DFT results

With DFT (PBEsol), we obtain for interstitial N at the metastable form of the coincidence interface of C54 TiSi2(001) with N-terminated wurtzite AlN(000-1) (one solute in every 0.79 nm², 4:9 surface cells coincident, 0.1° twist, AlN lattice strained by 2.5% and 1.9%, axes ordered from a (shortest) to c (longest)) (remark: the same calculation in r2SCAN missed its lab check; an idealized interface, with no sites tried inside the AlN; the clean interface may be only metastable; the conductor would break within itself first) a ΔW_sep per solute atom (Rice-Wang), solute on the TiSi2 fracture surface, negative for embrittlement of 0.22 eV. With HSE06 ΔSCF, we obtain for a Si atom (bonded to 3 Si at 2.35 to 2.51 Å; 1.9 Å from the defect's centre; 5.8 Å into the Si from the interface) at a Si vacancy (charge 0; 5.1 Å into the Si from the interface) in a stack of Si(001) with an overlayer of Si4O5N2 (remark: atoms' shifts narrowly missed their lab check; one small model of the interface; the frozen core made Si's shifts 12% too large in test molecules) a ΔE_B(Si 2p) relative to the same atom in the defect-free system of 0.36 eV. Calculations on ZrO2:Al,Ga (P21/c monoclinic), Al on 6.25% and Ga on 6.25% of cation sites, compensating vacancies on 3.12% of O sites (fully relaxed, single Zr28Al2Ga2O62 SQS) with HSE06 on r2SCAN+rVV10 geometries (remark: not checked against measurements; the polar phase is strongly distorted) yield a highest occupied level relative to that of the polar Pca2_1 phase, aligned at the anions of 0.05 eV and an E_CBM − E_CBM(polar Pca21 phase), aligned at the anions of -0.15 eV. With r2SCAN+rVV10 with HSE06 band edges + a hydrogenic model with r2SCAN's band mass, we obtain for a silver dopant on a germanium site (Ag_Ge) in rhombohedral GeTe (remark: spin-orbit coupling matters here, and is left out; less sure for a partly filled d or f shell; this method missed its lab check) a trap level E_t − E_v (0/−) of 0.00 eV and a trap depth E_c − E_t (0/−) of 0.72 eV. With r2SCAN ΔSCF on r2SCAN+rVV10 geometries, we obtain for a C atom (in C4H10AlO4; bonded to 3 H and C; one of 2 alike) of the adsorbed product of the step O-AlMe(OiPr)* + O3 → O-Al(OiPr)(OOOMe)* (earlier: AlMe2(OiPr) monomer binds at O-H and loses Me as CH4) on α-cristobalite SiO2(101) slab with single (Q3) silanols at a coverage of 4.9 nm⁻² (at a coverage of 0.61/nm²) (remark: not checked against measurements; the product may have lower forms) a carbon 1s core-electron binding energy shift (ΔCEBE) relative to C bonded to 3 H and one C in gaseous (CH3)2AlOCH(CH3)2 of -0.25 eV, an initial-state part of the C 1s shift (relative to C bonded to 3 H and C in gaseous AlMe2(OiPr)) of 0.44 eV and a final-state (screening) part of the C 1s shift (relative to C bonded to 3 H and C in gaseous AlMe2(OiPr)) of -0.69 eV. Calculations on the vacancy–vacancy complex (V_O–V_O) in monoclinic O2Zr (charge -1, spin 1/2, on the O site with 4 Zr at a mean 2.21 Å and the O site with 4 Zr at a mean 2.21 Å, about Ci symmetry, nucleus: Zr with 5 O at 2.06 to 2.26 Å, with the most spin, mean of 2 alike) with r2SCAN on HSE06 geometries (remark: not checked against measurements; the sign means little, as η is near 1) yield an e²qQ/h (⁹¹Zr) of -24.4 MHz. With r2SCAN meta-GGA, we obtain for a Ga atom (bonded to 4 O; 3.72 Å from the defect) at interstitial H (charge +1; as a hydroxyl; nearest metals Zn at 2.3 Å, Zn at 2.4 Å, In at 2.7 Å, In at 2.8 Å and Ga at 2.9 Å) in amorphous In-Ga-Zn oxide (In:Ga:Zn = 4:2:3) (remark: such values missed their lab check; a learned potential made the glass; the structure isn't a minimum in HSE06; includes a lasting rearrangement of the glass) a ⁷¹Ga quadrupole coupling constant (C_Q) of -9.6 MHz and a η_Q of 0.67. Calculations on a single Mo adatom at a close-packed step of W(110) with r2SCAN+rVV10 (remark: this method missed its lab check on barriers; the slab's magnetism may be an artefact) yield a migration barrier on the upper terrace, by hopping of 0.847 eV, a hopping activation energy along the base of the step of 0.800 eV, a step-down diffusion barrier via the hopping mechanism, relative to the upper-edge site of 2.011 eV, an E_ES (hopping), descent saddle relative to terrace saddle of 1.646 eV, a descent saddle-point energy for the exchange mechanism, relative to the upper-edge adsorption site of 1.398 eV and an ES barrier for descent by exchange, E_saddle(step) − E_saddle(terrace) of 1.033 eV. Calculations on an N atom (bonded to 3 Si at 1.61 to 1.73 Å; 3.4 Å from the defect's centre; 5.6 Å into the amorphous Si3N4 from the interface at the N face (000-1) of Al0.25Ga0.75N) at an N vacancy (charge 0; spin moment 1 μB; 3.4 Å into the amorphous Si3N4 from the interface at the metal face (0001) of Al0.25Ga0.75N) in a stack of Si3N4/Al0.25Ga0.75N (polar faces) with HSE06 hybrid DFT (remark: one small model of the interface) yield a q_IAO(N) in the ground state of -1.16 e. With r2SCAN+rVV10, we obtain for the reaction SiH3(NiPr2) → SiH2(NiPr2)* + H* (SiH3(NiPr2) = (diisopropylamino)silane) at a full inhibitor layer of butanethiol (bound by BuSH → C4H9S* + ½ H2; 5.9 per nm²), less one molecule per cell, on Mo (110), bare (1.54 nm² of surface per supercell) (remark: not checked against measurements; the top may be a constrained point on the way into the layer) an apparent barrier (transition state vs. separated reactants) of 0.70 eV. With ωB97M-V/SMD//B3LYP-D4, we obtain for the rupture of the Si–N linkage of the Si(OH)2-NH moiety in a ring-shaped silicon nitride model cluster, Si(OH)2NH(SiH2NH)2, by H3PO4 in water (3 additional explicit water molecules, 1 M etchant, associative mechanism) (remark: this method missed its lab check; ωB97M-V's Si-N barriers are far below those from measured etch rates) a largest free energy barrier at 25 °C measured from the reactants or any preceding minimum of 30.3 kJ/mol, a log10(k_Eyring/s⁻¹) per bond at 25 °C with 1 mol/L etchant of 7.5 and a dilute-limit log k at 25 °C (k = second-order Eyring rate constant per bond in M⁻¹ s⁻¹) of 7.5. Calculations on Pca2₁ HfO2 with 12.5% Yb on cation sites, compensated by vacancies on 3.12% of O sites (fully relaxed, one Hf28Yb4O62 special quasirandom structure (SQS), single-domain, x_1 along the long axis and x_3 along P, with P referenced to fluorite) with DFT-LDA (remark: not checked against measurements) yield a piezoelectric constant e33 of -0.74 C/m2, a piezoelectric constant e31 of 0.39 C/m2, a piezoelectric constant e32 of -0.95 C/m2, a piezoelectric constant e15 of 0.34 C/m2 and a piezoelectric constant e24 of 0.81 C/m2. Calculations on the ligand substitution [Ru(H2O)6]²⁺ + C3H3N2⁻ ⇄ [Ru(C3H4N2)(OH)(H2O)4]⁺ + H2O in aqueous medium (ligand, in any protonation state: pyrazole) with ωB97M-V/SMD//B3LYP-D4 with 12 explicit outer waters (remark: this method missed its lab check; the method's mean absolute error on like measurements is 1.8 log units; a structure keeps a stray imaginary mode) yield a log10 of the complex formation constant at 25 °C of 14.1 and a Δ_rG° at 25 °C of -80.3 kJ/mol. With r2SCAN meta-GGA, we obtain for Al substituting for Si at the (011) twin boundary in C54 TiSi2 (one solute atom per 1.13 nm², with a the shortest axis and c the longest) (remark: not checked against measurements) a segregation energy at the most stable site, relative to a substitutional site in bulk TiSi2 (negative = favorable segregation) of 0.01 eV. With ωB97X-D3(BJ), we obtain for the gas-phase reaction CH3C(O)OH + cyclo[OSiH2OSiH2] → CH3C(O)OSiH2OSiH2OH (second reactant: a molecular model of a siloxane ring of two Si; surface modeled: silica) a d(H-O) for the reacting bond of reactant 1 of 0.97 Å, a Mayer bond order in reactant 1 of the H–O bond involved in the reaction of 0.95, a separation between the Si and O atoms of the second reactant's reacting bond of 1.68 Å, a Si–O Mayer bond order in the second reactant (reacting bond) of 1.06 and a Hirshfeld charge q(Si) at the reaction centre of the second reactant of 0.5 e. Calculations on the gas-phase dissociative electron attachment e⁻ + SnMe2(OMe) → SnMe2 + OCH3⁻ with ωB97M-V//ωB97X-D3(BJ) (remark: not checked against measurements) yield a thermochemical threshold E_th(0 K) of 0.74 eV. Calculations on the reaction Ru(tmm)(CO)3 → C7H5O3Ru* + H* (by C-H scission; Ru(tmm)(CO)3 = tricarbonyl(trimethylenemethane)ruthenium) at a full inhibitor layer of acetic acid (bound by AcOH → C2H3O2* + ½ H2; 6.8 per nm²) on bare Co(0001) (1.47 nm² cell, gas at 10 Pa) with transition-state theory on optB88-vdW//r2SCAN+rVV10 (remark: not checked against measurements; an unconfirmed saddle; the inhibitors move aside, over an unknown barrier; with estimated vibrations) yield a log10 of the rate constant from the adsorbed state in s⁻¹ at 250 °C of -15.1. Calculations on the reaction C2H4(g) → C2H4* (addition to dangling bonds; one C atom bonds to each site) at an atom of a step's edge and a top atom bonded to it (bare Si and bare C) on otherwise hydrogen-covered (000-1) face of 4H-SiC with bilayer steps (slab model with a 2.62 nm² lateral cell) with RPBE//r2SCAN+rVV10 (remark: r2SCAN+rVV10 missed its lab check on barriers) yield an activation barrier from the adsorbed state of 0.28 eV, an apparent activation energy (TS relative to the separated reactants) of 0.46 eV, a barrier for the reverse reaction of 2.04 eV and an energetic span of the reaction path (largest rise from any state to a later one) of 0.46 eV. With PBEsol (partly with r2SCAN force constants) + T-matrix and Boltzmann transport, we obtain for a boron dopant on a gallium site (B_Ga) in 3C-GaP (electrically neutral) (remark: the same calculation in r2SCAN missed its lab check) a phononic thermal conductivity at room temperature with 1 × 10¹⁷ defects per cubic centimeter of 96.8 W m-1 K-1, a phononic thermal conductivity at room temperature with 1 × 10¹⁸ defects per cubic centimeter of 95.9 W m-1 K-1, a lattice thermal conductivity at room temperature for a defect concentration of 1 × 10¹⁹ cm⁻³ of 87.7 W m-1 K-1, a κ_ph (T = 300 K, N_def = 1 × 10²⁰ cm⁻³) of 54.2 W m-1 K-1 and a k_L (300 K, defect conc. 1e21 cm⁻³) of 21.1 W m-1 K-1. With PBE0-D3(BJ)//ωB97X-D3(BJ), we obtain for the gas-phase ion-pair formation e⁻ + ZnMe(CH2Ph) → Zn(CH2Ph)⁺ + CH3⁻ + e⁻ (remark: not checked against measurements) a thermochemical threshold E_th(0 K) of 9.70 eV. With r2SCAN+rVV10, we obtain for ML SnS (SnS structure) (armchair strain: -2%, zigzag axis: fixed, ions relaxed, initial structure: polar) (remark: not checked against measurements) an energy of the valence band top at the Gamma point measured from the vacuum level above of -4.863 eV and a conduction band edge at Γ with respect to the vacuum level above the slab of -3.058 eV. Calculations on the gas-phase reaction e + W(CO)5 → CO⁺ + W(CO)4 + 2e with PBE0-D3(BJ)//ωB97X-D3(BJ) (remark: not checked against measurements) yield a thermochemical threshold E_th(0 K) of 16.00 eV. Calculations on MoO2Br2 adsorbed on Cu (111), bare (0.88 nm² of surface per supercell) with transition-state theory on r2SCAN+rVV10 yield an E_a(molecular desorption, 250 °C) in the Arrhenius rate law of 1.61 eV, a log₁₀ of the Arrhenius prefactor for desorption of the intact molecule, in s⁻¹, at 250 °C of 17.2, a 150 °C rate constant for desorption as the intact molecule, as log10(k/s⁻¹) of -2.0, a 250 °C rate constant for desorption as the intact molecule, as log10(k/s⁻¹) of 1.7, a 350 °C rate constant for desorption as the intact molecule, as log10(k/s⁻¹) of 4.2 and a 450 °C rate constant for desorption as the intact molecule, as log10(k/s⁻¹) of 5.9. With B2GP-PLYP-D3(BJ)//ωB97X-D3(BJ), we obtain for the reaction Fe(CO)(NO)(g) + e⁻ → Fe(NO)⁻(g) + CO(g) (remark: not checked against measurements) a thermochemical threshold E_th(0 K) of -0.12 eV.